Simulation summary

According to mBEEF, monoclinic Hf4ZrS5Se5 in Cm (remark: doubtful: it includes the strain energy of another functional's geometry) has an E_form of -1.6 eV atom⁻¹.

At the MACE-MPA-0 (machine-learned potential) level, orthorhombic NaSi3Ge3 in Cmc21 (remark: doubtful: it relaxed to a cell whose proportions differ from the given one's by over 8%) shows an E_form of 0.0 eV atom⁻¹.